| compound | symmetry | functional | remark | alloy formation enthalpy from the Fm3̄m parent compounds Sr₂CoVO₆ and Ba₂CoVO₆ [meV/atom] |
|---|---|---|---|---|
| VCoSrBaO₆ | F4̄3m, #216 | PBEsol | doubtful: the cell and its end members may not have kept one structure | 3.581 |